Computed values

compound  system  functional  vibrational zero-point energy [eV]
gaseous InMe(OSiMe3)  name: methyl(trimethylsiloxo)indium  ωB97X-D3(BJ)  4.086
gaseous FeCp(SiH3)(CO)2  name: dicarbonyl(cyclopentadienyl)(silyl)iron  ωB97X-D3(BJ)  3.549
gaseous Sn(NMe2)4⁺  doublet, cation of: tetrakis(dimethylamido)tin (TDMASn)  ωB97X-D3(BJ)  8.934
gaseous IrCp(CO)(OH2)  name: aqua(carbonyl)(cyclopentadienyl)iridium  ωB97X-D3(BJ)  3.223